Tricarbonyl(trimethylenemethane)ruthenium adsorbed on a full inhibitor layer of aniline (bound by aniline → C6H6N* + ½ H2; 3.9 per nm²) on Mo(110) with a (2×1) overlayer of 0.5 ML O in threefold hollow sites (1.82 nm² cell) was studied in optB88-vdW//r2SCAN+rVV10 (remark: not checked against measurements), where its molecular adsorption energy (negative if bound) equals -0.58 eV. HfCl4 adsorbed on a full inhibitor layer of p-toluidine (bound by toluidine → C7H8N* + ½ H2; 1.9 per nm²) on clean Ru(0001) surface (1.57 nm² cell) was studied in optB88-vdW//r2SCAN+rVV10 (remark: not checked against measurements), where its molecular adsorption energy (negative if bound) equals -1.07 eV. MoO2Cl2 adsorbed on a full inhibitor layer of butanethiol (bound by BuSH → C4H9S* + ½ H2; 5.6 per nm²) on clean (100) surface of TiN (1.78 nm² cell) was studied in r2SCAN+rVV10 (remark: not checked against measurements; the reference layer relaxed to a lower form), where its molecular adsorption energy (negative if bound) equals -0.38 eV. Within r2SCAN+rVV10, MoCl5 adsorbed on a full inhibitor layer of benzoic acid (bound by PhCOOH + OH* → C7H5O2* + H2O; 3.4 per nm²) on amorphous SiO2 surface bearing 4.1 OH groups per nm² (1.45 nm² cell) (remark: not checked against measurements; one patch of a glass that a learned potential made; the slab has a lower form) is found to have a molecular adsorption energy (negative if bound) of -0.72 eV. (1,3-cyclohexadiene)(p-cymene)ruthenium adsorbed on wz-CoO(0001) with 5.7 bridging OH nm⁻², as a model of the native oxide on cobalt (1.40 nm² cell) was studied in HSE06-D3(BJ)//r2SCAN+rVV10 (remark: not checked against measurements), where its molecular adsorption energy (negative if bound) equals -1.21 eV. Within HSE06-D3(BJ)//r2SCAN+rVV10, bis(ethylcyclopentadienyl)ruthenium adsorbed on a full inhibitor layer of (dimethylamino)trimethylsilane (bound by SiMe3(NMe2) + H* → SiC3H9* + C2H7N; 2.5 per nm²), less one molecule per cell, on amorphous Si2N2O with surface coverages of 1.7 nm⁻² for NH2, 3.4 nm⁻² for OH and 3.4 nm⁻² for NH (1.18 nm² cell) (remark: not checked against measurements; one patch of a glass that a learned potential made; the slab has a lower form) is found to have a molecular adsorption energy (negative if bound) of -0.81 eV. Within r2SCAN+rVV10, dicarbonyl(cyclopentadienyl)cobalt adsorbed on a full inhibitor layer of aniline (bound by aniline → C6H6N* + ½ H2; 5.4 per nm²), less one molecule per cell, on clean Cu(111) surface (1.48 nm² cell) (remark: not checked against measurements) is found to have a molecular adsorption energy (negative if bound) of -0.45 eV. Within HSE06-D3(BJ)//r2SCAN+rVV10, H2 adsorbed on a full inhibitor layer of butylphosphonic acid (bound by BuPO3H2 + OH* → PC4H10O3* + H2O; 3.4 per nm²) on amorphous MoO3 surface bearing 4.1 OH groups per square nanometer, a model of the native oxide on Mo metal (1.46 nm² cell) (remark: r2SCAN+rVV10 missed its lab check on layers' densities and losses; one patch of a glass that a learned potential made; the reference surface relaxed to a lower form) is found to have a molecular adsorption energy (negative if bound) of -0.09 eV. Bis(ethylcyclopentadienyl)ruthenium adsorbed on hydroxylated w-ZnO(0001) with 5.6 bridging OH nm⁻² (1.08 nm² cell) was studied in rev-vdW-DF2//r2SCAN+rVV10 (remark: not checked against measurements; the polar slab has an unscreened field), where its molecular adsorption energy (negative if bound) equals -0.85 eV. Within rev-vdW-DF2//r2SCAN+rVV10, (cyclopentadienyl)tris(dimethylamido)hafnium adsorbed on a full inhibitor layer of aniline (bound by aniline → C6H6N* + ½ H2; 2.7 per nm²), less one molecule per cell, on bare W(110) (1.48 nm² cell) (remark: not checked against measurements; its electronic state is in doubt) is found to have a molecular adsorption energy (negative if bound) of -1.01 eV. AsH3 adsorbed on H-capped germanium (100)-(2×1) surface, one H on each atom of the dimers (1.28 nm² cell) was studied in rev-vdW-DF2//r2SCAN+rVV10 (remark: not checked against measurements), where its molecular adsorption energy (negative if bound) equals -0.19 eV. Within optB88-vdW//r2SCAN+rVV10, H2 adsorbed on amorphous HfO2 with 6.7 OH per nm², carrying the product of Mo(C6H6)2 → Mo(C6H6)* + C6H6 (1.19 nm² cell) (remark: not checked against measurements; one patch of a glass that a learned potential made; the precursor's own reaction is doubtful; the reference surface relaxed to a lower form) is found to have a molecular adsorption energy (negative if bound) of -0.11 eV. Within optB88-vdW//r2SCAN+rVV10, MoCl5 adsorbed on CoSi2(111) terminating in a Si-Co-Si sandwich layer, without adsorbates (1.10 nm² cell) (remark: not checked against measurements; a lower, reacted state exists) is found to have a molecular adsorption energy (negative if bound) of -2.33 eV. Within ωB97M-V//r2SCAN+rVV10, bis(ethylcyclopentadienyl)ruthenium adsorbed on GaN(0001) with every outermost Ga atom capped, 75% by OH and 25% by H2O (1.05 nm² cell) (remark: not checked against measurements; the polar slab has an unscreened field; the slab has a lower form) is found to have a molecular adsorption energy (negative if bound) of -0.88 eV. Within HSE06-D3(BJ)//r2SCAN+rVV10, diethylzinc adsorbed on a full inhibitor layer of aniline (bound by aniline + OH* → C6H6N* + H2O; 4.5 per nm²) on amorphous Al2O3 surface bearing 7.2 OH groups per nm² (1.11 nm² cell) (remark: not checked against measurements; one patch of a glass that a learned potential made; the slab has a lower form) is found to have a molecular adsorption energy (negative if bound) of -0.50 eV. Within RPBE//r2SCAN+rVV10, MoO2Cl2 adsorbed on Co(0001) with 1 ML of H in fcc hollow sites (0.84 nm² cell) (remark: not checked against measurements) is found to have a molecular adsorption energy (negative if bound) of 0.26 eV.